DFT results

We ran r²SCAN on Ca2MnPd9 in P4/mmm and found that its atomic volume is 16.4 Å³ per atom.
When La5Ga4SnSb10 in P1 is calculated with r2SCAN+rVV10, the atomic volume is 28.0 Å³ per atom.